compound  method  heat of formation [eV per atom]  measured
B1 RbF  PBE0  -2.75  formation enthalpy = -549 kJ/mol (298 K)